DFT results

r²SCAN predicts that Mg3Cd2Be2ZnS8 (space group P2) has a V/N of 20.5 Å3/atom.
GGA-PBEsol predicts that a Mn-for-In substitution (MnIn) in Hf3InN4 (space group Pm-3m) (1/4 substitution) has a lattice parameter a of 4.518 Å, a mean dopant–neighbour distance over the 6 closest atoms of 2.244 Å and a volumetric strain based on volume per atom of -1.903 %.
PBEsol+U gives a Bi-for-Se substitution (BiSe) (site 2 of 3) in ZnCr2O2Se2 (space group Cm) (1/8 substitution) (remark: doubtful: the moment doesn't fit the electron count, so bands are partly filled on this k-mesh) a net spin magnetic moment per cell of 23.89 μB and a highest spin magnetic moment among all atomic sites of 3.283 μB.
GW (G0W0 from PBE) gives B2 rubidium chloride a computed energy band gap of 7.71 eV. Measurements on RbCl (NaCl structure, Fm-3m) find a band gap of 8.5 eV.